hexagonal Cl1 N1 Zr2 in No. 187, biaxially strained by +1.2% in the (0001) plane by PBE => volume per atom 15.5 A^3/atom
monoclinic Mn2 Nb1 O6 Y1 in No. 14 by r2SCAN => net magnetization 0.00 Bohr magnetons per atom